First-principles data

rutile SnO2 (P42/mnm), vacancy of Sn next to interstitial H, charge -2, spin 1/2, about C1 symmetry, nucleus: Sn with 6 O at 2.06 to 2.08 Å, 3.58 Å from the atom with the most spin | DD-PBE0 on HSE06 geometries (remark: the isotropic part lacks core polarization) | isotropic ¹¹⁹Sn hyperfine coupling a 20.8 MHz | axial ¹¹⁹Sn hyperfine coupling b (A∥ = a + 2b) -0.82 MHz
alpha-quartz SiO2 (P3221), F on O's site next to Sn on Si's site, charge 0, spin 1/2, about C1 symmetry, nucleus: Sn with 3 O at 1.93 to 1.97 Å, part of the defect and with the most spin | DD-PBE0 on HSE06 geometries (remark: the isotropic part lacks core polarization) | isotropic ¹¹⁹Sn hyperfine coupling a -15827 MHz | axial ¹¹⁹Sn hyperfine coupling b (A∥ = a + 2b) -324 MHz
diamond cubic silicon, Sn$_{Si}$–V$_{Si}$, charge 0, spin 1, about D3d symmetry, nucleus: Sn with 6 Si at 2.86 Å, part of the defect, 2.86 Å from the atom with the most spin | DD-PBE0 on HSE06 geometries (remark: the ground state is unsure; the isotropic part lacks core polarization) | isotropic ¹¹⁹Sn hyperfine coupling a 340 MHz | axial ¹¹⁹Sn hyperfine coupling b (A∥ = a + 2b) -5.16 MHz